DFT results

ScNbO4 [Cmmm] (+2.25% shear strain between [001] and [100]) was studied in r2SCAN meta-GGA, where its electron effective mass equals 0.87 m_e.

Within DFT (PBE), ScIn2GaO6 [R3] is found to have an electron effective mass of 0.28 m_e.

Within PBE+D3(BJ), AgH4SbO4 [P2/m] is found to have an electron effective mass of 0.59 m_e.

Within PBE+D3, ordered In0.75Ga0.25Se [P3m1] is found to have an electron effective mass of 0.08 m_e.

CaSO4 [F-43m] (+2% uniaxial strain along [111], other dimensions held) was studied in RPBE, where its electron effective mass equals 0.70 m_e.

Cu2InGaS4 [I-4] (-1.5% biaxial strain in the (001) plane, other dimensions held) was studied in DFT (PBE), where its electron effective mass equals 0.09 m_e.

Within DFT (PBEsol), BaHgGeSe4 [Ama2] (+3.6% shear strain between [001] and [010]) is found to have an electron effective mass of 0.47 m_e.

Tl2CO3 [C2/m] (+1.5% biaxial strain in the (010) plane) was studied in AM05, where its electron effective mass equals 0.52 m_e.

ordered Mg0.6Cd0.4O [Immm] (+1% biaxial strain in the (001) plane) was studied in DFT-LDA, where its electron effective mass equals 0.24 m_e.

Y2O2Te [I4/mmm] was studied in DFT (PBEsol), where its electron effective mass equals 1.97 m_e.

Within PBE+D3(BJ), In2SeS [P-6m2] (-1.6% biaxial strain in the (0001) plane) is found to have an electron effective mass of 0.12 m_e.

Within DFT (PBE), CdSnO3 [R32] (+2.25% uniaxial strain along [1-100]) is found to have an electron effective mass of 0.15 m_e.

Within DFT (PBEsol), ordered NaCl0.6Br0.4 [Immm] is found to have an electron effective mass of 0.35 m_e.

Within mBJ, AgHgAsS3 [Cc] (+1% biaxial strain in the (001) plane) is found to have an electron effective mass of 0.54 m_e.

BaSrTi2O6 [I4mm] (+3% uniaxial strain along [100]) was studied in DFT (PBEsol), where its electron effective mass equals 0.57 m_e.

ordered AlP0.5As0.5 [R3m] (+3% uniaxial strain along [0001], other dimensions held) was studied in r2SCAN+D4, where its electron effective mass equals 0.32 m_e.

Within DFT (PBEsol), B3N2P [Cm] (-1.2% uniaxial strain along [010]) is found to have an electron effective mass of 0.48 m_e.

ordered W0.75Mo0.25O3 [R-3] was studied in DFT (PBE) (remark: doubtful), where its electron effective mass equals 0.23 m_e.

Within DFT (PBEsol), ZnS [P3m1] (-3.6% uniaxial strain along [0001]) is found to have an electron effective mass of 0.17 m_e. Experiment gives unstrained ZnS (phase not stated) an electron mass of 0.28 m_e (at Γ).

Within GLLB-SC, Pb2HfTiO6 [R3m] (+0.5% biaxial strain in the (11-20) plane) is found to have an electron effective mass of 1.40 m_e.

Within DFT (PBEsol), Ce2CdHgO6 [R32] (+1.2% biaxial strain in the (11-20) plane) is found to have an electron effective mass of 2.55 m_e.

ordered SnS1.25Se0.75 [R3m] (-0.8% biaxial strain in the (0001) plane) was studied in DFT (PBE), where its electron effective mass equals 0.31 m_e.

InAl2F9 [P4/mmm] was studied in DFT (PBEsol), where its electron effective mass equals 0.67 m_e.

Within DFT (PBEsol), K2SnGeBr6 [Pm] (remark: doubtful) is found to have an electron effective mass of 0.36 m_e.

ordered Sn0.5Ge0.5O2 [Pmn2_1] (+1.5% uniaxial strain along [100], other dimensions held) was studied in revPBE+D3, where its electron effective mass equals 0.15 m_e.

Within DFT (PBE), GaAlO3 [Cm] (-3% biaxial strain in the (001) plane, other dimensions held) is found to have an electron effective mass of 0.33 m_e.

Within DFT (PBEsol), KGaF4 [I-4m2] is found to have an electron effective mass of 0.68 m_e.

ordered In0.75Al0.25N [Pm] was studied in optB88-vdW, where its electron effective mass equals 0.08 m_e.

CaZrMoO6 [P312] was studied in DFT (PBEsol), where its electron effective mass equals 1.97 m_e.

Within GFN1-xTB (tight binding), 14H-SiC [P3m1] (-1.6% uniaxial strain along [1-100]) is found to have an electron effective mass of 0.61 m_e. Measurements on unstrained SiC (alpha, wurtzite, P63mc) find an electron mass of 0.6 m_e (300 K).

Within optB88-vdW, Sc4InN5 [C2/m] is found to have an electron effective mass of 0.42 m_e.

CSi2O6 [C2] was studied in PBEsol+D3(BJ), where its electron effective mass equals 0.53 m_e.